{"compound": "CuAl5Se8", "space_group": "P-42m", "method": "DFT-r2SCAN", "copper 3d occupation number per atom": 9.8, "centroid of the occupied Cu 3d PDOS (E_VBM = 0) [eV]": -1.24, "aluminum 3p occupation number per atom": 1.6, "selenium 4p occupation number per atom": 4.6, "centroid of the occupied Se 4p PDOS (E_VBM = 0) [eV]": -3.53}
{"compound": "Sc₄PTeSe₂", "space_group": "No. 10", "method": "DFT-r2SCAN", "tellurium 5p occupation number per atom": 4.6, "Te 5p-band center vs. EF (occupied states) [eV]": -4.38, "selenium 4p occupation number per atom": 4.8, "Se 4p-band center vs. EF (occupied states) [eV]": -4.81}
{"compound": "NbVC", "space_group": "P3m1", "method": "DFT-r2SCAN", "PDOS(EF) of niobium 4d orbitals per eV per atom of Nb": 0.35, "PDOS(EF) of vanadium 3d orbitals per eV per atom of V": 0.56, "PDOS(EF) of carbon 2p orbitals per eV per atom of C": 0.022}
{"compound": "rhodium tin sulfide (RhSn₄S₈)", "space_group": "No. 166", "method": "DFT-r2SCAN", "B0 [GPa]": 57}
{"compound": "cesium lithium uranium bromide (CsLiUBr₆)", "space_group": "No. 163", "method": "r²SCAN+U", "depth of the other spin channel's band edge below the valence band maximum [eV]": 0.83, "onset of opposite-spin states above the bottom of the conduction band [eV]": 1.01}
{"compound": "BaDyFe4O7", "space_group": "P1", "method": "r²SCAN+U", "non-4f contribution to the total magnetic moment [μB per formula unit]": 1, "magnetization excluding 4f moments [T]": 0.065}
{"compound": "Rh2InP", "space_group": "Pmmn", "method": "DFT-r2SCAN", "reflectivity (450 nm) [%]": 49, "reflectivity (550 nm) [%]": 53, "reflectivity (633 nm) [%]": 53, "reflectivity (650 nm) [%]": 53}
{"compound": "intermetallic LiCu₆Al₆", "space_group": "No. 71", "method": "DFT-r2SCAN", "ħω_p [eV]": 5.07, "RMS Fermi velocity [×10⁵ m/s]": 6.34, "product of electrical resistivity ρ and carrier mean free path λ [×10⁻¹⁶ Ω m²]": 13.1, "min. plasma freq. [eV]": 4.80, "largest principal value of ωp [eV]": 5.57, "resistivity scaling figure of merit ρλ for the best axis [×10⁻¹⁶ Ω m²]": 11.7}